Calculated properties

Task: estimate the PBE0-D3(BJ)//ωB97X-D3(BJ) result for gaseous SeMe2 (name: dimethylselenium).
Answer: ionization energy without geometry relaxation 8.22 eV

Task: estimate the RPBE//rev-vdW-DF2 result for the reaction SiBr3I* → SiBr3* + I* on Si-terminated tetragonal WSi2(112).
Answer: Ea,app (from the gas-phase reactant) 0.43 eV

Task: estimate the r2SCAN + T-matrix and Boltzmann transport result for a Hf-on-C substitution in 4H-SiC in P6₃mc, hexagonal (4H phase, 1×10²⁰ cm⁻³ of off-center Hf_C(h) in the +2 charge state, akin to a vacancy-interstitial complex, without electron-phonon scattering) (remark: this method missed its lab check on dopants that give free carriers).
Answer: mean rate of pure mass-difference scattering of phonons by defects at 2 THz 3.9 ns⁻¹, mean rate of pure mass-difference scattering of phonons by defects at 3 THz 46 ns⁻¹, mean rate of pure mass-difference scattering of phonons by defects at 4 THz 630 ns⁻¹, mean rate of pure mass-difference scattering of phonons by defects at 6 THz 140 ns⁻¹, mean rate of pure mass-difference scattering of phonons by defects at 8 THz 64 ns⁻¹ and mean rate of pure mass-difference scattering of phonons by defects at 12 THz 79 ns⁻¹

Q: What does ωB97M-V//r2SCAN+rVV10 give for the reaction O-[C4H12NSi]* + AlMe3 → O-AlMe2* + [C4H12NSi]Me (AlMe3 = trimethylaluminium) at a full inhibitor layer of bis(dimethylamino)dimethylsilane (bound by SiMe2(NMe2)2 + H* → SiC4H12N* + C2H7N; 1.8 per nm²), less one molecule per cell, on amorphous Al₂O₃ with 7.2×10¹⁴ OH/cm² (simulation cell cross-section 1.11 nm²) (remark: not checked against measurements; one patch of a glass that a learned potential made; other bonds change too; the slab has a lower form)?
A: The ΔE_rxn (separated reactants → adsorbed products) is -1.85 eV and the net reaction energy with reactants and products at infinite separation is -0.89 eV.

Q: What does rev-vdW-DF2 give for dissociation of adsorbed Zn(C₂H₅)(acac) into adsorbed Zn(C₂H₅) and adsorbed acetylacetonate on the (111) surface of Rh (acac: acetylacetonate) (remark: this method puts whole depositions too far uphill)?
A: The ΔEr (each adsorbed species calculated separately) is 0.02 eV.

Q: What does r2SCAN-D4/SMD//B3LYP-D4 with 12 explicit outer waters give for the aqueous half-reaction [RuO2F2(H2O)2] + 2 H⁺ + 2 e⁻ ⇌ [RuF2(OH)2(H2O)2] (remark: the method's mean absolute error on like measurements is 0.30 V)?
A: The standard half-cell reduction potential versus SHE is 0.97 V.

Q: What does r2SCAN+rVV10//rev-vdW-DF2 give for Mo(CO)₄(ads) → Mo(CO)₃(ads) + CO(ads) on Mo(110) (remark: this method puts whole depositions too far uphill)?
A: The ΔEr (each adsorbed species calculated separately) is -0.34 eV.

Task: estimate the LAK on r2SCAN geometries result for an O atom (bonded to 2 In and 1 Zn; 3.68 Å from the defect) at interstitial H (charge +1; as a hydroxyl; nearest metals Zn at 2.4 Å, Zn at 2.5 Å, In at 2.6 Å, In at 2.7 Å and In at 2.9 Å) in amorphous In-Zn mixed oxide with a molar In-to-Zn ratio of 2:1 (remark: such values missed their lab check; a learned potential made the glass).
Answer: oxygen-17 quadrupolar coupling C_Q 4.32 MHz

Q: What does DFT-r2SCAN give for H at an interstitial site in bixbyite Sc₂O₃ (charge +1, atom: Sc with 6 O at 2.01 to 2.43 Å, 3.4 Å from the defect)?
A: The ground-state q_Bader(Sc) is 2.07 e and the defect-induced change in the Bader charge on scandium is 0.00 e.

Q: What does r2SCAN+rVV10 give for the etch step (*Si)(*SiH)2SiF + HF(g) + HF(g) → (*SiH)2SiF2 + *SiH + HF(g) (HF breaking the Si-Si back bond, with a second HF as the proton's relay) on Si(110) with a monolayer of H (one on each outermost Si atom) (supercell cross-section 1.25 nm²) (remark: not checked against measurements)?
A: The co-adsorption energy of the two reactant molecules (negative if bound) is -0.74 eV, the reaction energy ΔEr (free reactants → free products) is -1.01 eV, the reaction energy from separated reactants to adsorbed products is -1.26 eV and the energy required to desorb the volatile reaction product is 0.26 eV.

Task: estimate the DFT-HSE06 result for Mn on Ti's site in rutile TiO2 in P42/mnm (remark: less sure for a partly filled d or f shell; a charge may not be stable; a lower state may be missing; the host's gap is unsure; this method missed its lab check).
Answer: (+3/+2) defect level above the top of the valence band 0.12 eV and (+3/+2) defect level below the bottom of the conduction band 3.29 eV

Q: What does B2GP-PLYP-D3(BJ)//ωB97X-D3(BJ) give for the gas-phase dissociation HfBr2 → HfBr + Br (remark: not checked against measurements; includes a large, rough spin-orbit shift; spin-contaminated)?
A: The bond cleavage energy at 0 K is 4.64 eV.

Q: What does r2SCAN+rVV10 give for anatase TiO2 with 4 Sc for Ti and 2 O vacancies in 8 formula units (lowest arrangement found, stress-free, space group C2/m) (remark: not checked against measurements; the anatase cell is partly reconstructed)?
A: The effective coordination number of Ti is 4.2, the maximum Ti displacement from the ideal position is 0.24 angstrom and the maximum O displacement from the ideal position is 1.23 angstrom.

Task: estimate the ωB97M-V//r2SCAN+rVV10 result for the etch step *Hf + *OH + HCl(g) + H2O(g) → *Hf-Cl + H2O(g) + H2O(g) (HCl turning OH into H2O, with H2O as the proton's relay) on hydroxylated monoclinic HfO₂ (001) slab, 7.6 bridging OH per nm² (1.06 nm^2 surface supercell) (remark: not checked against measurements; a better way to the gas may need less).
Answer: desorption energy of the two gaseous products together 2.01 eV

Q: What does DFT-r2SCAN give for a F-on-O substitution next to a Si-on-La substitution in hexagonal La₂O₃ in P3̄m1, trigonal (most stable geometry for each charge state) (remark: not checked against measurements)?
A: The lowest eigenvalue of the elastic dipole tensor in charge state 0 (positive for lattice expansion) is -1.0 eV, the second-largest principal component of the elastic dipole tensor for charge state 0 (positive if the defect expands the lattice) is 0.1 eV and the highest principal component of the elastic dipole tensor, P_max (charge state 0, positive for expansion of the host) is 5.7 eV.

Q: What does ωB97M-V//ωB97X-D3(BJ) give for gaseous W(N2) (name: (dinitrogen)tungsten) (remark: a ground state's spin is unsure)?
A: The W 6s character of the vertically ionized orbital is 88 %, the W 5d character of the vertically ionized orbital is 6 %, the ionized-orbital character not attributable to occupied free-atom shells (vertical ionization) is 5 % and the root-mean-square radius of the orbital emptied on vertical ionisation is 1.9 angstrom.

Q: What does r2SCAN+rVV10 give for acetic acid adsorbed on hydroxylated wurtzite ZnO(10-10), with 3.0 terminal OH, 3.0 bridging OH and 3.0 H2O per nm² (coverage 0.75 per nm², reacted: split into C2H3O2 (on Zn) and H (on O), 1 O-H bond opened) (remark: not checked against measurements; other products may be lower)?
A: The adsorption energy of the reacted state relative to the gas-phase molecule (negative if exothermic) is -1.19 eV.

Q: What does harmonic transition-state theory on RPBE//rev-vdW-DF2 give for the dissociation of adsorbed CHNH₂ into adsorbed NH₂ and CH on the Al-terminated RuAl(100) surface?
A: The log10 of the rate constant of the forward reaction in s⁻¹ at 200 °C is 7.7, the log10 of the rate constant of the forward reaction in s⁻¹ at 300 °C is 8.8, the log10 of the rate constant of the forward reaction in s⁻¹ at 400 °C is 9.5 and the 300 °C reverse rate constant per site at unit coverages, log10(k/s⁻¹) is -0.4.

Q: What does r2SCAN+rVV10 give for the reaction C=C + H2O → C(OH)-CH of one molecule with one C=C bond in C₉₆H₅₄ model of a-C:H at 36 at% H (at one 1.34 Å bond picked as typical, with the attacked C bonded to 1 H and 2 C, and the double bond's other C to 3 C at angles of 117° and 126° to the bond) (remark: not checked against measurements; the glass is a bond-switching model)?
A: The encounter complex energy relative to the infinitely separated molecule and glass is 0.26 eV.

Task: estimate the r2SCAN+rVV10 result for an inhibitor layer of aniline (bound by aniline + OH* → C6H6N* + H2O) on amorphous SiO₂ with 4.1×10¹⁴ OH/cm² (lateral cell area 1.45 nm², 0.7 molecules per square nanometre) (remark: one patch of a glass that a learned potential made; the slab has a lower form; this layer may not form).
Answer: projected vdW area of the molecules per unit surface area, overlaps counted once 0.24, largest gap diameter 9.2 angstrom and mean height of the topmost atoms of the molecules above the surface 1.4 angstrom

Q: What does B2GP-PLYP-D3(BJ)//ωB97X-D3(BJ) give for the gas-phase dissociative ionization e⁻ + 2-C5F8 → C2F5 + CF3CC⁺ (rearranged) + 2 e⁻ (parent molecule: octafluoro-2-pentyne) (remark: this method's mean absolute error is over its lab check's limit)?
A: The reaction threshold energy from thermochemistry at 0 K is 15.36 eV.

Q: What does DFT-r2SCAN give for the 54 In atoms in amorphous In-Ga mixed oxide with a molar In-to-Ga ratio of 3:1 (quenched structure 2, no defects) (remark: not checked against measurements; a learned potential made the glass)?
A: The site-averaged In 1s binding energy shift ΔEB neglecting final-state effects for the 20 atoms with a first coordination shell of 5 O, relative to the overall In average is 0.00 eV and the site-averaged In 1s binding energy shift ΔEB neglecting final-state effects for the 31 atoms with a first coordination shell of 6 O, relative to the overall In average is -0.01 eV.

Task: estimate the rev-vdW-DF2 result for the reaction Ir(Me-amd)(CO)2* → Ir(CO)2* + Me-amd* on Ir(111) (Me-amd: N,N'-dimethylacetamidinate) (remark: this method puts whole depositions too far uphill).
Answer: ΔEr (each adsorbed species calculated separately) -0.12 eV

Q: What does optB86b-vdW give for parallel two-layer InSe with the top layer sliding from BccB to CaaC over an AbbA bottom layer (vertical pressure Pz = 0.5 GPa, site labels in bottom-up order, uppercase anions) (remark: not checked against measurements)?
A: The lattice constant a (taken from the isolated layer and kept fixed) is 4.022 angstrom, the shift in the vacuum electrostatic potential step, Δ(V_above − V_below) is 22.8 mV, the out-of-plane 2D switchable polarisation (magnitude of ΔPz/2) is 0.101 pC/m, the C11 component of the monolayer's 2D stiffness tensor is 52.7 N/m and the C12 component of the monolayer's 2D stiffness tensor is 14.4 N/m.

Task: estimate the optB88-vdW//rev-vdW-DF2 result for the CH₃NCH/W(110) adsorption system (remark: the same calculation in rev-vdW-DF2 missed its lab check).
Answer: E_form (ref. CH₄(g), NH₃(g), H₂(g)) 0.38 eV

Q: What does RPBE//rev-vdW-DF2 give for the dissociation of adsorbed AlH₂(CH₃) into adsorbed AlH₂ and CH₃ on the Al-terminated Al₃Ta(110) surface (remark: this method puts whole depositions too far uphill)?
A: The ΔEr (each adsorbed species calculated separately) is 0.79 eV.

Q: What does DFT-HSE06 give for an O vacancy near the interface of HfO₂/SiO₂ on the (001) surface of Si (lower Si(001)/a-SiO₂ interface (interface 4), 2.6 Å into the a-SiO₂, site bonded to 2 Si) (remark: one site in one model; this method missed its lab check)?
A: The isotropic Si-29 hyperfine coupling constant of the atom with the largest spin density, charge state +1 is -1281.1 MHz.

Task: estimate the ωB97M-V/SMD//B3LYP-D4 with no outer waters result for the aqueous conversion of [Hg(C2H3N3)(H2O)5]²⁺ (octahedral, singlet, ligand bound by 1 ring N, protonated at ring N) to [Hg(C2H3N3)(H2O)3]²⁺ (tetrahedral, singlet, ligand bound by 1 ring N, protonated at ring N) (balanced by liquid water; ligand, in any protonation state: 1,2,4-triazole) (remark: not checked against measurements).
Answer: standard free energy change ΔG° at 25 °C -2.1 kJ/mol

Task: estimate the DFT-HSE06 result for an O-on-F substitution next to a F-site vacancy in cubic Ca1 F2 in Fm3̄m, cubic (in the energetically most favorable arrangement on its migration route) (remark: not checked against measurements).
Answer: lowest eigenvalue of the elastic dipole tensor in charge state 0 (positive for lattice expansion) -0.1 eV, second-largest principal component of the elastic dipole tensor for charge state 0 (positive if the defect expands the lattice) 0.9 eV and highest principal component of the elastic dipole tensor, P_max (charge state 0, positive for expansion of the host) 1.1 eV

Q: What does r2SCAN-D4//ωB97X-D3(BJ) give for cleavage of the SOF₃–F bond in gas-phase SOF₄ (remark: not checked against measurements)?
A: The bond cleavage energy at 0 K is 3.54 eV.

Q: What does r2SCAN ΔSCF give for a Zr atom (bonded to 8 O at 2.07 to 2.50 Å; 4.0 Å from the defect's centre; 3.1 Å into the monoclinic ZrO2(010) from the electrode's outer plane) at C on O's site (0.8 Å outside the electrode's outer plane) in a stack of m-ZrO₂(010) with TiN(001) top and bottom electrodes and 5.5 additional O atoms per nm² (remark: atoms' shifts narrowly missed their lab check; one small model of the interface; includes a wider rearrangement of the stack; atoms move off their sites; without the defect, a final state screened by an electron from the metal, up to 1 eV under the poorly screened one; a final state screened by an electron from the metal, up to 1 eV under the poorly screened one)?
A: The Zr 3d BE shift vs. the same atom without the defect is 0.15 eV.

Task: estimate the ωB97M-V/SMD//B3LYP-D4 result for the first intermediate in the aqueous cleavage of the Ge-H bond of GeH(GeH3)2-H (a cluster model of germanium) by OH⁻ (2 further explicit waters, etchant at 1 mol/L, associative path; at this point: adduct).
Answer: Wiberg bond index (WBI) for the Ge-H bond to the departing group 0.93, partial charge on the central Ge from IAO population analysis 0.55 e, IAO-derived partial atomic charge on the H being displaced -0.10 e and Ge–O Wiberg index for the newly created bond 0.52